DFT results

When Al$_{2}$Zn$_{2}$Ag$_{5}$ (P$\bar{1}$, triclinic) is calculated with DFT (r2SCAN), the electronic DOS at the Fermi energy is 0.24 per eV per atom.

We ran DFT (r2SCAN) on AgY$_{3}$C (Pnma, orthorhombic) and found that its electronic DOS at the Fermi energy is 0.60 per eV per atom.

When TaAlBiO$_{6}$ (P312, trigonal) is calculated with DFT (r2SCAN), the electronic DOS at the Fermi energy is 0.31 per eV per atom.

When Co2RhPt3 (Cmmm) is calculated with DFT (r2SCAN), the electronic DOS at the Fermi energy is 0.67 per eV per atom.

When Al$_{8}$Co$_{2}$Nd (Pbam, orthorhombic) is calculated with DFT (r2SCAN), the electronic DOS at the Fermi energy is 0.36 per eV per atom.

We ran DFT (r2SCAN) on Al$_{2}$Fe$_{2}$Mn$_{2}$CrW (P$\bar{4}$m2, tetragonal) and found that its electronic DOS at the Fermi energy is 0.83 per eV per atom.

We ran DFT (r2SCAN) on In$_{5}$Te (Cm, monoclinic) and found that its electronic DOS at the Fermi energy is 0.41 per eV per atom.

We ran DFT (r2SCAN) on Ga$_{2}$Ir$_{3}$Ta (P4/mmm, tetragonal) and found that its electronic DOS at the Fermi energy is 0.27 per eV per atom.